Simulation summary

RaZrO₃ (radium zirconium oxide) (Pm3̄m, No. 221), temperature: 300; r2SCAN meta-GGA; max. principal κ_L (300 K, BTE, r2SCAN): 9.01 W m⁻¹ K⁻¹; minimum principal component of κ_ph(300 K) from the BTE at the r²SCAN level: 9.01 W m⁻¹ K⁻¹; max-to-min anisotropy ratio of the phonon thermal conductivity at 300 K from r²SCAN BTE calculations: 1.00; direction-averaged phonon thermal conductivity of the isotopically pure crystal at 300 K from the Boltzmann transport equation with r2SCAN: 9.06 W m⁻¹ K⁻¹; mean fractional phonon linewidth ⟨Γ/ω⟩ at T = 300 K from r²SCAN: 2.2 %; r2SCAN BTE mean free path Λ_50 at 50% thermal conductivity accumulation at 300 K: 17.8 nm
KCaF₃ (potassium calcium fluoride) (Cmcm, No. 63), temperature: 300; r2SCAN meta-GGA; max. principal κ_L (300 K, BTE, r2SCAN): 3.64 W m⁻¹ K⁻¹; minimum principal component of κ_ph(300 K) from the BTE at the r²SCAN level: 1.57 W m⁻¹ K⁻¹; max-to-min anisotropy ratio of the phonon thermal conductivity at 300 K from r²SCAN BTE calculations: 2.31; direction-averaged phonon thermal conductivity of the isotopically pure crystal at 300 K from the Boltzmann transport equation with r2SCAN: 2.64 W m⁻¹ K⁻¹; mean relative phonon linewidth at 300 K (BTE, r2SCAN): 4.1 %; fractional contribution of intermode tunnelling to κ_ph at T = 300 K from the phonon Boltzmann equation in r2SCAN: 15 %
RhBO3 (R-3c), temperature: 300; r2SCAN meta-GGA; max. principal κ_L (300 K, BTE, r2SCAN): 65.51 W m⁻¹ K⁻¹; direction-averaged phonon thermal conductivity of the isotopically pure crystal at 300 K from the Boltzmann transport equation with r2SCAN: 63.32 W m⁻¹ K⁻¹; four-phonon scattering fraction for heat-carrying modes at 300 K from the Boltzmann transport equation with r2SCAN: 3 %; r2SCAN BTE mean free path Λ_50 at 50% thermal conductivity accumulation at 300 K: 153.8 nm
sulvanite-type Cu₃VTe₄, temperature: 300; r2SCAN meta-GGA; max. principal κ_L (300 K, BTE, r2SCAN): 6.36 W m⁻¹ K⁻¹; direction-averaged phonon thermal conductivity of the isotopically pure crystal at 300 K from the Boltzmann transport equation with r2SCAN: 6.50 W m⁻¹ K⁻¹; four-phonon scattering fraction for heat-carrying modes at 300 K from the Boltzmann transport equation with r2SCAN: 12 %; r2SCAN BTE mean free path Λ_50 at 50% thermal conductivity accumulation at 300 K: 100.2 nm
M'-type DyTaO₄; r2SCAN meta-GGA; max. principal κ_L (300 K, BTE, r2SCAN): 8.88 W m⁻¹ K⁻¹; r2SCAN BTE mean free path Λ_50 at 50% thermal conductivity accumulation at 300 K: 30.0 nm; direction-averaged phonon thermal conductivity of the isotopically pure crystal at 300 K from the Boltzmann transport equation with r2SCAN: 7.08 W m⁻¹ K⁻¹; four-phonon scattering fraction for heat-carrying modes at 300 K from the Boltzmann transport equation with r2SCAN: 4 %
AuScS2 (P63/mmc), temperature: 300; r2SCAN+rVV10; max. principal κ_L (300 K, BTE, r2SCAN): 7.19 W m⁻¹ K⁻¹; minimum principal component of κ_ph(300 K) from the BTE at the r²SCAN level: 6.26 W m⁻¹ K⁻¹; max-to-min anisotropy ratio of the phonon thermal conductivity at 300 K from r²SCAN BTE calculations: 1.15; direction-averaged phonon thermal conductivity of the isotopically pure crystal at 300 K from the Boltzmann transport equation with r2SCAN: 6.59 W m⁻¹ K⁻¹; mean relative phonon linewidth at 300 K (BTE, r2SCAN): 2.0 %; fractional contribution of intermode tunnelling to κ_ph at T = 300 K from the phonon Boltzmann equation in r2SCAN: 2 %
LaGe₂O₅F (Cm, No. 8), temperature: 300, grain: 20; r2SCAN meta-GGA; max. principal κ_L (300 K, BTE, r2SCAN): 3.77 W m⁻¹ K⁻¹; direction-averaged phonon thermal conductivity of the isotopically pure crystal at 300 K from the Boltzmann transport equation with r2SCAN: 3.04 W m⁻¹ K⁻¹; four-phonon scattering fraction for heat-carrying modes at 300 K from the Boltzmann transport equation with r2SCAN: 17 %; r2SCAN BTE mean free path Λ_50 at 50% thermal conductivity accumulation at 300 K: 15.3 nm
BaSi2B2O8 (P-3), temperature: 300; r2SCAN meta-GGA; max. principal κ_L (300 K, BTE, r2SCAN): 5.98 W m⁻¹ K⁻¹; direction-averaged phonon thermal conductivity of the isotopically pure crystal at 300 K from the Boltzmann transport equation with r2SCAN: 4.39 W m⁻¹ K⁻¹; four-phonon scattering fraction for heat-carrying modes at 300 K from the Boltzmann transport equation with r2SCAN: 17 %; r2SCAN BTE mean free path Λ_50 at 50% thermal conductivity accumulation at 300 K: 4.2 nm
BaY2MgO5 (Immm); r2SCAN meta-GGA; max. principal κ_L (300 K, BTE, r2SCAN): 4.70 W m⁻¹ K⁻¹; r2SCAN BTE mean free path Λ_50 at 50% thermal conductivity accumulation at 300 K: 5.9 nm; direction-averaged phonon thermal conductivity of the isotopically pure crystal at 300 K from the Boltzmann transport equation with r2SCAN: 3.91 W m⁻¹ K⁻¹; four-phonon scattering fraction for heat-carrying modes at 300 K from the Boltzmann transport equation with r2SCAN: 11 %
TiPtSi (titanium platinum silicide) (F4̄3m, No. 216), temperature: 300; r2SCAN meta-GGA; max. principal κ_L (300 K, BTE, r2SCAN): 28.95 W m⁻¹ K⁻¹; minimum principal component of κ_ph(300 K) from the BTE at the r²SCAN level: 28.95 W m⁻¹ K⁻¹; max-to-min anisotropy ratio of the phonon thermal conductivity at 300 K from r²SCAN BTE calculations: 1.00; direction-averaged phonon thermal conductivity of the isotopically pure crystal at 300 K from the Boltzmann transport equation with r2SCAN: 30.28 W m⁻¹ K⁻¹; mean relative phonon linewidth at 300 K (BTE, r2SCAN): 0.4 %; fractional contribution of intermode tunnelling to κ_ph at T = 300 K from the phonon Boltzmann equation in r2SCAN: 1 %
AlNbO₃ (aluminum niobium oxide) (P6̄m2, No. 187), temperature: 300, grain: 20; r2SCAN meta-GGA; max. principal κ_L (300 K, BTE, r2SCAN): 55.36 W m⁻¹ K⁻¹; minimum principal component of κ_ph(300 K) from the BTE at the r²SCAN level: 24.63 W m⁻¹ K⁻¹; max-to-min anisotropy ratio of the phonon thermal conductivity at 300 K from r²SCAN BTE calculations: 2.25; direction-averaged phonon thermal conductivity of the isotopically pure crystal at 300 K from the Boltzmann transport equation with r2SCAN: 45.17 W m⁻¹ K⁻¹; mean relative phonon linewidth at 300 K (BTE, r2SCAN): 1.1 %; r2SCAN BTE mean free path Λ_50 at 50% thermal conductivity accumulation at 300 K: 59.9 nm
CaCd₂P₂ (calcium cadmium phosphide) (P3̄m1, No. 164), temperature: 300; r2SCAN meta-GGA; max. principal κ_L (300 K, BTE, r2SCAN): 3.79 W m⁻¹ K⁻¹; direction-averaged phonon thermal conductivity of the isotopically pure crystal at 300 K from the Boltzmann transport equation with r2SCAN: 3.55 W m⁻¹ K⁻¹; four-phonon scattering fraction for heat-carrying modes at 300 K from the Boltzmann transport equation with r2SCAN: 10 %; r2SCAN BTE mean free path Λ_50 at 50% thermal conductivity accumulation at 300 K: 62.4 nm